Calculated properties

* Zn3CdS4 [Pm]: DFT-PBEsol E_f -0.75 eV per atom
* W2RuIr4Cu [P3m1]: SG4 (remark: doubtful: it includes the strain energy of another functional's geometry) E_f -0.08 eV per atom
* PbCu2O2 [I41/amd]: MACE-MPA-0 (machine-learned potential) E_f -0.76 eV per atom
* WPt5Cu4 [P4/mmm, #123]: PET-OMat-S (machine-learned potential) E_f -0.18 eV per atom
* Y5TiN6 [C2/m]: DFT-r2SCAN E_f -1.89 eV per atom
* TaVWSi6 [Fmm2, #42]: r²SCAN+SOC (remark: doubtful: it includes the strain energy of another functional's geometry) E_f -0.34 eV per atom
* InGa4P4Sb [Cm]: PET-OMat-S (machine-learned potential) E_f -0.30 eV per atom
* Ag2CrBr6 [R-3, #148]: r²SCAN+rVV10 E_f -0.85 eV per atom
* Sc4AgZn2Al [R-3m, #166]: DFT-HSE06 (remark: doubtful: it includes the strain energy of another functional's geometry) E_f -0.40 eV per atom
* Pd5Ag [P4/mmm, #123]: PET-MAD-S 1.6 (machine-learned potential) E_f -0.01 eV per atom
* Sr3Al2As4 [C2/m, #12]: PET-OMat-S (machine-learned potential) E_f -0.91 eV per atom
* FeNi5B4 [C2/m, #12]: MACE-MPA-0 (machine-learned potential) E_f -0.18 eV per atom
* CaC6 [P63/mmc, #194]: DFT-r2SCAN E_f -0.16 eV per atom
* GeC2N4 [Pn-3m]: DFT-HSE06 (remark: doubtful: two programs disagree under PBEsol) E_f 0.22 eV per atom
* AlB2N2P [I-4m2, #119]: DFT (LDA) (remark: doubtful: it includes the strain energy of another functional's geometry) E_f -0.82 eV per atom
* La5ScAs2S [Cm, #8]: AM05 (remark: doubtful: it includes the strain energy of another functional's geometry) E_f -1.04 eV per atom